Simulation summary

MoS2 in P-6m2 (-1.5% biaxial strain in the (0001) plane) was studied in PET-OMat-S+D3(BJ) (machine-learned potential), where its strain-induced change in total energy equals 6.609 meV per atom and its ⟨σ∥⟩ (tension positive) equals -3.951 GPa.
SnGe3Si10 in R3m (+2% biaxial strain in the (0001) plane) was studied in r²SCAN, where its strain-induced change in total energy equals 10.17 meV per atom and its ⟨σ∥⟩ (tension positive) equals 3.734 GPa.
Within PBEsol, ZnSiO3 in R32 (biaxially strained by -0.5% in the (0001) plane) is found to have a strain-induced change in total energy of 0.842 meV per atom and a ⟨σ∥⟩ (tension positive) of -2.646 GPa.
Within r²SCAN, Ca3ScNSb2 in Immm (+0.5% axial strain in the [010] direction) is found to have a strain-induced change in total energy of 0.218 meV per atom and a σ (uniaxial, tension positive) of 0.628 GPa.
Si2CGe in Pmc2_1 ((100) biaxial strain, ε∥ = -1.5%, ε⊥ = 0) was studied in GFN1-xTB (tight binding), where its strain-induced change in total energy equals 7.267 meV per atom and its ⟨σ∥⟩ (tension positive) equals -4.921 GPa.
BaSrZr2O6 in Imm2 (uniaxial [100] strain of +2%, laterally clamped) was studied in r²SCAN, where its strain-induced change in total energy equals 4.597 meV per atom and its σ (uniaxial, tension positive) equals 5.389 GPa.
Within PET-MAD-S 1.6 (machine-learned potential), Sr2PdLiAs2 in P-6m2 (+1% uniaxial strain along [010], other dimensions held) is found to have a strain-induced change in total energy of 0.695 meV per atom and a σ (uniaxial, tension positive) of 0.964 GPa.
In2GaPBi2 in I-4m2 (+3.6% shear strain between [001] and [110]) was studied in PET-OMAD-S (machine-learned potential), where its strain-induced change in total energy equals 3.261 meV per atom and its shear stress τ equals 0.912 GPa.
Fe5Co6In in Immm ((001) biaxial strain, ε∥ = +1.6%, ε⊥ = 0) was studied in MACE-MPA-0 (machine-learned potential), where its strain-induced change in total energy equals 8.560 meV per atom and its ⟨σ∥⟩ (tension positive) equals 6.702 GPa.
FeNi2Au in R-3m (biaxially strained by +0.75% in the (0001) plane) was studied in CHGNet 0.3.0 (machine-learned potential), where its strain-induced change in total energy equals 1.102 meV per atom and its ⟨σ∥⟩ (tension positive) equals 1.770 GPa.
C4H6Cl10Ge4 in P-1 (-1% axial strain in the [010] direction) was studied in r2SCAN+D3(BJ), where its strain-induced change in total energy equals 0.038 meV per atom and its σ (uniaxial, tension positive) equals -0.096 GPa.
Within MACE-MPA-0 (machine-learned potential), W3CrB4 in Imm2 (uniaxial [100] strain of +1.5%, laterally clamped) is found to have a strain-induced change in total energy of 3.917 meV per atom and a σ (uniaxial, tension positive) of 8.256 GPa.
Ti4CN3 in Cmmm (+0.8% axial strain in the [010] direction) was studied in GFN1-xTB (tight binding), where its strain-induced change in total energy equals 0.547 meV per atom and its σ (uniaxial, tension positive) equals 2.089 GPa.
Within r2SCAN+D4, Mg2AgF5 in Cmcm (biaxially strained by +2% in the (001) plane) is found to have a strain-induced change in total energy of 4.070 meV per atom and a ⟨σ∥⟩ (tension positive) of 2.625 GPa.
Within SevenNet-l3i5 (machine-learned potential), NiWSe4 in P2/c (+1.5% uniaxial strain along [100], other dimensions held) is found to have a strain-induced change in total energy of 1.652 meV per atom and a σ (uniaxial, tension positive) of 1.791 GPa.
Within PET-OMat-S (machine-learned potential), Sc3SiS2 in Immm (+0.5% biaxial strain in the (001) plane) is found to have a strain-induced change in total energy of 0.530 meV per atom and a ⟨σ∥⟩ (tension positive) of 0.894 GPa.
TiMoCo6 in P-6m2 (biaxially strained by -1% in the (0001) plane) was studied in SevenNet-l3i5 (machine-learned potential), where its strain-induced change in total energy equals 2.689 meV per atom and its ⟨σ∥⟩ (tension positive) equals -3.755 GPa.
Within SevenNet-l3i5 (machine-learned potential), LiLu2NbO6 in P2_1/c (biaxially strained by +1.6% in the (010) plane) is found to have a strain-induced change in total energy of 2.793 meV per atom and a ⟨σ∥⟩ (tension positive) of 2.236 GPa.
Within r²SCAN, Hg7Se5Te2 in R3m (biaxially strained by +0.75% in the (0001) plane) is found to have a strain-induced change in total energy of 0.813 meV per atom and a ⟨σ∥⟩ (tension positive) of 0.573 GPa.
Within SevenNet-0 (machine-learned potential), NbSn in I4/mmm (+1.6% uniaxial strain along [001]) is found to have a strain-induced change in total energy of 1.856 meV per atom and a σ (uniaxial, tension positive) of 1.523 GPa.
spinel ZnGa2O4 (uniaxial [001] strain of +1.6%, laterally clamped) was studied in r²SCAN, where its strain-induced change in total energy equals 2.100 meV per atom and its σ (uniaxial, tension positive) equals 4.237 GPa.
La4Y3AlO12 in P-1 (-1.2% biaxial strain in the (100) plane) was studied in r²SCAN, where its strain-induced change in total energy equals 3.166 meV per atom and its ⟨σ∥⟩ (tension positive) equals -2.778 GPa.
Within SevenNet-l3i5 (machine-learned potential), Mg2GaAl3O8 in R3m (biaxially strained by +1.2% in the (10-10) plane) is found to have a strain-induced change in total energy of 2.995 meV per atom and a ⟨σ∥⟩ (tension positive) of 3.975 GPa.
TaNb9 in P4/mmm ((001) biaxial strain, ε∥ = +2%, ε⊥ = 0) was studied in MACE-MPA-0 (machine-learned potential), where its strain-induced change in total energy equals 15.19 meV per atom and its ⟨σ∥⟩ (tension positive) equals 6.280 GPa.